interstitial oxygen near the interface between amorphous SiO2 and the underlying amorphous InGaZnO4, a-InGaZnO4, 4.7 Å from interface 1, neighbours 1 Ga + 1 In + 1 O at q = +2, 2 Ga + 2 In at q = -2 by r2SCAN (remark: one site in one model; the defect moves or rebonds away from this site; its depth differs with its charge; the same calculation in HSE06 missed its lab check) -> effective correlation energy U (charge +1) -0.06 eV
interstitial O near the SiO2/Al0.25Ga0.75N interfaces on both polar faces, 0.3 Å into the amorphous SiO2 from interface 2, the N face, (000-1), of Al0.25Ga0.75N against SiO2, bonded to 1 Ga + 1 O + 1 Si at charge +2, bonded to 1 Ga + 1 Si at charge -2 by TASK (remark: one site in one model; the defect moves or rebonds away from this site; the same calculation in HSE06 missed its lab check) -> effective correlation energy U (charge +1) 0.90 eV
one N atom replacing one O atom in amorphous Ga-Zn oxide (Ga:Zn atomic ratio 5:1), at an O site with original bond lengths of 1.81 and 1.92 Å (Ga–O) and 2.02 Å (Zn–O) by DD-PBE0 (remark: a learned potential made the glass; not checked against measurements, and a related check on crystals missed; a single hole may be bound too weakly; one site in one model) -> effective correlation energy U 0.07 eV
hydrogen at an interstitial site near the junction of orthorhombic-phase HfO2(100) and amorphous Al2O3, on the a-Al2O3 side, 3.6 Å from interface 1, bonds: 1 O at charge +1, 2 Al at charge -1 by r2SCAN (remark: one site in one model; includes a wider rearrangement of the stack; the same calculation in HSE06 missed its lab check) -> effective correlation energy U (charge 0) -2.98 eV
O vacancy near the SiO2/strained-Si0.75Ge0.25(110) interface, strain set by Si, site in the amorphous SiO2 film, 5.1 Å off interface 1, CN = 2 (Si) by HISS (remark: one site in one model; the carrier is trapped on other atoms nearby; its rebonding leaves an atom further out short of a bond; the defect moves or rebonds away from this site; not converged with the cell's size; the same calculation in HSE06 missed its lab check) -> effective correlation energy U (charge +1) -1.23 eV
V_O centre in the near-interface region of the SiO2/4H-SiC(1-100) system, site in the amorphous SiO2 film, 5.5 Å off interface 1, CN = 2 (Si) by HISS (remark: one site in one model; the same calculation in HSE06 missed its lab check) -> effective correlation energy U (charge +1) -0.53 eV
interstitial hydrogen close to the interface of amorphous Al2O3 with the (001) face of In2O3 in the bixbyite structure, 2.6 Å into the bixbyite In2O3 from interface 2, bonded to 1 O at charge +1, bonded to 1 Al + 1 In at charge -1 by HISS (remark: one site in one model; not converged with the cell's size; its depth differs with its charge; the same calculation in HSE06 missed its lab check) -> effective correlation energy U (charge 0) -4.15 eV
an O vacancy near the interface of orthorhombic Hf0.5Zr0.5O2(100) on amorphous Al2O3, 3.3 Å into the orthorhombic Hf0.5Zr0.5O2 from interface 1, at a site bonded to 1 Hf + 2 Zr by TASK (remark: one site in one model; the same calculation in HSE06 missed its lab check) -> effective correlation energy U (charge +1) 0.54 eV, effective correlation energy U (charge 0) 0.91 eV, effective correlation energy U (charge -1) 0.08 eV
interstitial oxygen near the interface between amorphous Al2O3 and the underlying amorphous InGa3Zn2O8, in amorphous Al2O3, 5.4 Å away from interface 1, relaxed coordination 1 × Al + 1 × O in charge state 0 and 3 × Al in charge state -2 by HSE06 (remark: one site in one model; this method missed its lab check) -> effective correlation energy U (charge -1) -1.38 eV
interstitial oxygen near the interface between amorphous ZrO2 and the underlying amorphous Al2O3, 4.4 Å past interface 2 into the amorphous ZrO2, for q = +2 bound to 2 O + 1 Zr, for q = -2 bound to 3 Zr by HISS (remark: one site in one model; includes a wider rearrangement of the stack; the defect moves or rebonds away from this site; its depth differs with its charge; the same calculation in HSE06 missed its lab check) -> effective correlation energy U (charge -1) -0.41 eV
interstitial oxygen near the interface between amorphous La2O3 and the underlying amorphous SiO2, site in a-La2O3 at 1.8 Å from interface no. 1, coordinated by 4 La in the +2 state and by 4 La in the -2 state by HSE06 (remark: one site in one model; the defect moves or rebonds away from this site; not converged with the cell's size; its depth differs with its charge; this method missed its lab check) -> effective correlation energy U (charge +1) -1.02 eV
O vacancy near the o-HfO2(100)/a-SiO2 interface, distance into orthorhombic HfO2 from interface 2: 4.5 Å, site with 3 Hf bonds by r2SCAN (remark: one site in one model; the same calculation in HSE06 missed its lab check) -> effective correlation energy U (charge +1) 0.54 eV, effective correlation energy U (charge 0) 1.17 eV, effective correlation energy U (charge -1) 0.05 eV